rev-vdW-DF2//r²SCAN+rVV10 gives the removal of one surface atom as AlBr3(g) on Al(110) surface carrying 13.3 adsorbed bromine atoms per nm², with no termination before adsorption (lateral cell area of 0.90 nm²) (remark: not checked against measurements; a rebuilt layer, which a real surface needn't reach; an upper bound) an E_rem, lowest value among the sites found, any ligands sourced from the surface of 1.08 eV.
RPBE//r²SCAN+rVV10 predicts that the removal of one surface atom as CuBr(g) on Cu(110) surface carrying 5.6 adsorbed bromine atoms per nm², with no termination before adsorption (lateral cell area of 0.72 nm²) (remark: not checked against measurements; an upper bound) has an E_rem, lowest value among the sites found, any ligands sourced from the surface of 2.66 eV.
r²SCAN+rVV10 predicts that the removal of one surface atom as WO3(g) on W(110) surface carrying 4.7 adsorbed oxygen atoms per nm², with no termination before adsorption (lateral cell area of 0.85 nm²) (remark: not checked against measurements; an upper bound) has an E_rem, lowest value among the sites found, any ligands sourced from the surface of 11.82 eV.
rev-vdW-DF2//r²SCAN+rVV10 gives the removal of one surface atom as SiH2(g) on Si(110) bearing one H per top Si atom, following adsorption of 3.2 H per nm² (lateral cell area of 1.25 nm²) (remark: not checked against measurements; a rebuilt layer, which a real surface needn't reach; an upper bound) an E_rem, lowest value among the sites found, any ligands sourced from the surface of 2.74 eV.
RPBE//r²SCAN+rVV10 gives the removal of one surface atom as Ir(g) on Ir(100) surface carrying 3.4 adsorbed hydrogen atoms per nm², with no termination before adsorption (lateral cell area of 1.18 nm²) (remark: not checked against measurements; an upper bound) an E_rem, lowest value among the sites found, any ligands sourced from the surface of 7.54 eV.
HSE06//r²SCAN+rVV10 predicts that the removal of one surface atom as GaF3(g) on rearranged fluorinated β-Ga2O3(010) (terminal F and μ-F) + 4.4 adsorbed HF/nm² (lateral cell area of 1.37 nm²) (remark: not checked against measurements; a rebuilt layer, which a real surface needn't reach; an upper bound) has an E_rem, lowest value among the sites found, any ligands sourced from the surface of 2.14 eV.
HSE06//r²SCAN+rVV10 predicts that the removal of one surface atom as GeH(g) on H-covered Ge(100) at 3.1 H atoms/nm², starting from the clean p(2×2) buckled-dimer surface (lateral cell area of 1.28 nm²) (remark: not checked against measurements; an upper bound) has an E_rem, lowest value among the sites found, any ligands sourced from the surface of 5.22 eV.
RPBE//r²SCAN+rVV10 gives the removal of one surface atom as H2O(g) on HF/wz-ZnO(10-10) adsorption system (3.0 molecules nm⁻², initially bare surface) (lateral cell area of 1.34 nm²) (remark: not checked against measurements; an upper bound) an E_rem, lowest value among the sites found, any ligands sourced from the surface of 1.21 eV.
rev-vdW-DF2//r²SCAN+rVV10 gives the removal of one surface atom as Mo(g) on initially bare Mo(110), after adsorbing 1.2 S per nm² (0.84 nm² cell) (remark: not checked against measurements; an upper bound) an E_rem, lowest value among the sites found, any ligands sourced from the surface of 8.00 eV.
rev-vdW-DF2//r²SCAN+rVV10 gives the removal of one surface atom as GaCl3(g) on rearranged form of amorphous InGaZnO4 with OH, after adsorbing 5.2 HCl per nm² (1.16 nm² cell) (remark: not checked against measurements; a rebuilt layer, which a real surface needn't reach; an upper bound; one patch of a glass that a learned potential made) an E_rem, lowest value among the sites found, any ligands sourced from the surface of 4.11 eV.
rev-vdW-DF2//r²SCAN+rVV10 predicts that the removal of one surface atom as H2O(g) on rearranged surface-fluorinated rutile TiO2(110) slab (terminal F_t and bridging F_br) with HF adsorbed at an areal density of 1.7 nm⁻² (lateral cell area of 1.15 nm²) (remark: not checked against measurements; a rebuilt layer, which a real surface needn't reach; an upper bound; sensitive to the slab's thickness) has an E_rem, lowest value among the sites found, any ligands sourced from the surface of 1.68 eV.
r²SCAN+rVV10 predicts that the removal of one surface atom as InF(g) on InP(110) slab with 6.1 HF per nm² adsorbed on its originally bare surface (lateral cell area of 1.47 nm²) (remark: not checked against measurements; an upper bound) has an E_rem, lowest value among the sites found, any ligands sourced from the surface of 3.45 eV.
rev-vdW-DF2//r²SCAN+rVV10 gives the removal of one surface atom as HfCl4(g) on bare HfO2(001) (monoclinic, rearranged, 5.7 HCl adsorbed per nm²) (lateral cell area of 1.05 nm²) (remark: not checked against measurements; a rebuilt layer, which a real surface needn't reach; an upper bound) an E_rem, lowest value among the sites found, any ligands sourced from the surface of 3.61 eV.
r²SCAN+rVV10 gives the removal of one surface atom as ZrBr4(g) on initially bare monoclinic ZrO2(-111), after replacing 1.5 O per nm² by 2 Br each (1.33 nm² cell) (remark: not checked against measurements; an upper bound) an E_rem, lowest value among the sites found, any ligands sourced from the surface of 8.80 eV.
r²SCAN+rVV10 gives the removal of one surface atom as YCl3(g) on initially clean bixbyite Y2O3(111) with 1.5 O atoms per nm² each replaced by 2 Cl (lateral cell area of 1.94 nm²) (remark: not checked against measurements; an upper bound) an E_rem, lowest value among the sites found, any ligands sourced from the surface of 8.69 eV.
RPBE//r²SCAN+rVV10 predicts that the removal of one surface atom as RuOF4(g) on F adsorbed at 11.9 nm⁻² on Ru(0001) bearing a 0.25 ML (2×2) adlayer of hcp-site O (lateral cell area of 1.01 nm²) (remark: not checked against measurements; a rebuilt layer, which a real surface needn't reach; an upper bound) has an E_rem, lowest value among the sites found, any ligands sourced from the surface of 1.00 eV.
HSE06//r²SCAN+rVV10 predicts that the removal of one surface atom as GeH2(g) on 2×1-reconstructed Si0.5Ge0.5(100) surface, one H on each dimer atom, after it has adsorbed 0.8 HF per nm² (lateral cell area of 1.23 nm²) (remark: not checked against measurements; a rebuilt layer, which a real surface needn't reach; an upper bound; one random arrangement of the alloy) has an E_rem, lowest value among the sites found, any ligands sourced from the surface of 3.86 eV.
HSE06//r²SCAN+rVV10 gives the removal of one surface atom as AlF3(g) on HF-adsorbed a-Al2O3 (9.9 HF/nm², initially bare surface) (lateral cell area of 1.11 nm²) (remark: not checked against measurements; a rebuilt layer, which a real surface needn't reach; an upper bound; one patch of a glass that a learned potential made; the slab may be too thin) an E_rem, lowest value among the sites found, any ligands sourced from the surface of 3.82 eV.
r²SCAN+rVV10 gives the removal of one surface atom as SiCl4(g) on restructured clean β-Si3N4(0001) after N-to-Cl exchange of 4.0 N nm⁻² at 3 Cl per N removed (lateral cell area of 1.50 nm²) (remark: not checked against measurements; a rebuilt layer, which a real surface needn't reach; an upper bound) an E_rem, lowest value among the sites found, any ligands sourced from the surface of 2.75 eV.
r²SCAN+rVV10 gives the removal of one surface atom as H2O(g) on hydroxylated α-quartz SiO2(0001) (9.7 geminal silanols/nm²) after adsorption of 0.7 HF/nm² (lateral cell area of 1.44 nm²) (remark: not checked against measurements; an upper bound) an E_rem, lowest value among the sites found, any ligands sourced from the surface of 0.71 eV.
RPBE//r²SCAN+rVV10 predicts that the removal of one surface atom as H2O(g) on initially bare MgO(100), after adsorbing 17.0 HF per nm² (1.41 nm² cell) (remark: not checked against measurements; a rebuilt layer, which a real surface needn't reach; an upper bound) has an E_rem, lowest value among the sites found, any ligands sourced from the surface of 0.16 eV.